RPBE on r2SCAN geometries predicts that a single interstitial Mo atom in a-W2N (optimized from starting points in the largest free-volume pockets, avg. over sites) (remark: the same calculation in r2SCAN missed its lab check; a learned potential made the glass; an estimate, as the glass settled further at some sites; some hops end in hardly any well; single hops understate the barrier to diffusion) has an E_sol at the saddle point of the easiest hop, referenced to bulk Mo of 1.74 eV.
r2SCAN+rVV10 with HSE06 band edges predicts that C on Se's site in orthorhombic Sb2Se3 [Pnma] (on the 4c site with 3 Sb neighbours at a mean 2.87 Å, with the pure elements as reservoirs) (remark: not checked against measurements) has a formation energy with the Fermi level at midgap of 4.15 eV and a q minimizing the formation energy E_f(q) at EF = Eg/2 above the VBM of -2 e.
r2SCAN on r2SCAN+rVV10 geometries predicts that a Ti atom (bonded to 4 I, and to Si of the surface) of intact adsorbed TiI4 on bare Si(100), with buckled dimers (p(2×2)) (coverage 0.85 per nm²) (remark: at best metastable, as a reacted form is lower) has a net Bader charge of the titanium atom in the ground state of 1.45 e and a ground-state spin moment localized on Ti of -0.93 μB.
r²SCAN gives an ordered alloy with Zn substituting for 1 of 16 Ru atoms in ruthenium metal (Ru) [#194] (cell formula Ru15Zn, SG P-6m2, charge 0, tensile axis [0001], other σij = 0) (remark: run without spin, though a magnetic state lies lower at the highest stress) an ε_trans (⊥ load, ⊥ [2-1-10]) at ε_axial = +1% of -0.3 %, an ε_trans (⊥ load, ⊥ [2-1-10]) at ε_axial = +2.5% of -0.6 %, an ε_trans (⊥ load, ⊥ [2-1-10]) at ε_axial = +5% of -1.1 %, an ε_trans (⊥ load, ⊥ [2-1-10]) at ε_axial = +7.5% of -1.5 %, an ε_trans (⊥ load, ⊥ [2-1-10]) at ε_axial = +10% of -2.0 % and an ε_trans (⊥ load, ⊥ [2-1-10]) at ε_axial = +12.5% of -2.4 %.
r2SCAN+rVV10 on rev-vdW-DF2 geometries gives an ordered monolayer of the thiol C10H5F17S (R-SH → RS* + H*, R = 1H,1H,2H,2H-perfluorodecyl, H* on a surface anion) on clean MgO(100) surface (coverage 3.25 molecules nm⁻², 2 per surface cell) (remark: not checked against measurements; protons moved, so the layer isn't quite the equation's product) a monolayer formation energy per molecule from the uncoated substrate and the vapor (negative values favorable) of -1.37 eV.
r²SCAN gives InGaZnO4 (space group R3m) with 4% Ti substitution on the In sublattice (4.9×10²⁰ cm⁻³) (ordered uncharged dopants in a crystal with separate gallium and zinc layers, r2SCAN-optimized lattice of the undoped material, spin-orbit effects ignored) (remark: not checked against measurements; one dopant per cell can't show mixed charge states) a no. of mobile electrons per dopant atom of 1.
HSE gives the Sn_{Ga}–N_{As} pair in ZB gallium(III) arsenide (charge 0, spin 1/2, about C3v symmetry, nucleus: Ga with 4 As at 2.45 to 2.46 Å, 6.47 Å from the atom with the most spin, mean of 3 alike) (remark: the isotropic part lacks core polarization) a ⁶⁹Ga isotropic hyperfine coupling of 84.6 MHz and a b(⁶⁹Ga) (axial hf term, A∥ = a + 2b) of 4.39 MHz.
r²SCAN gives an O atom (of a hydroxyl; neighbours Ga at 1.88 Å (which has 4 O), Ga at 1.92 Å (4 O); H at 0.976 Å; 0.98 Å from the defect) at an O vacancy holding two H (charge +2; as one H on metal and a hydroxyl; the missing O was bonded to 3 Ga; nearest metals Ga at 1.8 Å, Ga at 1.9 Å, Ga at 2.3 Å, Ga at 3.0 Å and Ga at 3.7 Å) in amorphous Ga2O3 (remark: not checked against measurements; a learned potential made the glass; without the cell's charged background, about 0.2 eV higher per unit of positive charge; with the core hole its sign may differ) an initial-state O 1s core-level binding energy shift relative to the O average in the defect-free film of 1.35 eV and an O 1s binding energy shift without final-state effects, relative to the same atom in the absence of the defect of 2.10 eV.